Compound & Space group & Case & Method & Remark & Specific surface energy [J/m2] & lab value \\
\hline
Fe3Ge & Fm-3m & (110) surface, 8.0 Å film & PET-OMat-S (machine-learned potential) & - & 1.8 & - \\
BiCs₂F₆ & Fm3̄m & (111) slab, 10.7 Å thin film & HSE06 hybrid DFT & doubtful: it includes the strain energy of another functional's geometry & 0.0 & - \\
NbTaCr₂C₄ & R3̄m & (112̄0) slab, 4.6 Å thin film & HSE06 hybrid DFT & doubtful: it includes the strain energy of another functional's geometry & 3.9 & - \\
PbHfSr₂O₆ & P2₁/c & (010) slab, 11.8 Å thin film & TPSS & doubtful: it includes the strain energy of another functional's geometry & 1.1 & - \\
Al₂Ni₂Y & I4/mmm & (100) slab, 7.9 Å thin film & r2SCAN meta-GGA & - & 1.7 & - \\
PtRu & P4/mmm & (110) slab, 9.5 Å thin film & vdW-DF-cx & doubtful: it includes the strain energy of another functional's geometry & 3.0 & - \\
AgNiLaSi₂ & P4/nmm & (100) slab, 8.3 Å thin film & WC & doubtful: it includes the strain energy of another functional's geometry & 1.6 & - \\
ZrP₂O₇ & Pnnm & (001) slab, 8.2 Å thin film & DFT (PBEsol) & - & 1.3 & - \\
InAg₈ & I4/mmm & (001) slab, 8.3 Å thin film & DFT (PBEsol) & - & 1.1 & - \\
Ti5Pd3 & P4/mmm & (110) surface, 6.1 Å film & vdW-DF2 & doubtful: it includes the strain energy of another functional's geometry & 1.7 & - \\
InLi₂RbCl₆ & R3̄ & (112̄0) slab, 9.6 Å thin film & r2SCAN meta-GGA & - & 0.2 & - \\
LaBaS₂F & P4/nmm & (100) slab, 6.3 Å thin film & DFT (PBEsol) & - & 0.8 & - \\
Ruddlesden-Popper TiSr₂O₄ & I4/mmm & (001) slab, 6.3 Å thin film & rigid-ion Morse (force field) & - & 0.7 & - \\
InP & - & (110) slab, 14.5 Å thin film & mBEEF & doubtful: it includes the strain energy of another functional's geometry & 0.7 & surface energy = 0.86 J/m² (single crystal, (110) face, indentation bend fracture) \\
Al₃In₂RhY₃ & P6̄2m & (101̄0) slab, 18.5 Å thin film & r2SCAN meta-GGA & - & 1.2 & - \\
CoBa₂B₂O₆ & C2/m & (100) slab, 12.5 Å thin film & DFT (PBEsol) & not the ground state & 0.7 & - \\